When tetragonal Dy2MgGe2 in P4/mbm, #127 is calculated with DFT-PBEsol, the resistivity of a square wire of width 8 nm at 300 K is 49.2 micro-ohm cm.

We ran DFT-PBEsol on orthorhombic Cu6Zn2Al in Immm, #71 and found that its resistivity of a square wire of width 8 nm at 300 K is 11.4 micro-ohm cm.

When HfZrN2 in R-3m is calculated with DFT-PBEsol, the resistivity of a square wire of width 8 nm at 300 K is 20.6 micro-ohm cm.

When rhombohedral Mg3B4O in R-3m, #166 is calculated with DFT-PBEsol, the resistivity of a square wire of width 8 nm at 300 K is 20.3 micro-ohm cm.

We ran DFT-PBEsol on Zr5Al3C7 in P3m1 and found that its resistivity of a square wire of width 8 nm at 300 K is 45.1 micro-ohm cm.

We ran DFT-PBEsol on rhombohedral ScTi2B4C in R-3m, #166 and found that its resistivity of a square wire of width 8 nm at 300 K is 24.4 micro-ohm cm.

When trigonal Sc2Mg12N3 in P-3m1, #164 is calculated with DFT-PBEsol, the resistivity of a square wire of width 8 nm at 300 K is 17.0 micro-ohm cm.

We ran DFT-PBEsol on CsCl-type YRh and found that its resistivity of a square wire of width 8 nm at 300 K is 20.5 micro-ohm cm.

We ran DFT-PBEsol on Mg3Pd6Sn in P4/mmm and found that its resistivity of a square wire of width 8 nm at 300 K is 39.2 micro-ohm cm.

We ran DFT-PBEsol on NiBe4Zn in F-43m and found that its resistivity of a square wire of width 8 nm at 300 K is 35.6 micro-ohm cm.

When tetragonal ScHfCu4 in P4/mmm, #123 is calculated with DFT-PBEsol, the resistivity of a square wire of width 8 nm at 300 K is 32.2 micro-ohm cm.

When orthorhombic Zr3Be2Ge2 in Immm, #71 is calculated with DFT-PBEsol, the resistivity of a square wire of width 8 nm at 300 K is 24.5 micro-ohm cm.